{"compound": "Pb4Te3S", "space_group": "Pm-3m", "method": "MACE-MPA-0 (machine-learned potential)", "remark": "doubtful: the cell and its end members may not have kept one structure", "energy of mixing from PbS and PbTe in the Fm-3m structure [meV/atom]": 52.34}
{"compound": "Pb2TeS", "space_group": "P4/mmm", "method": "HSE06", "remark": "doubtful: it includes the strain energy of another functional's geometry", "energy of mixing from PbS and PbTe in the Fm-3m structure [meV/atom]": 93.70}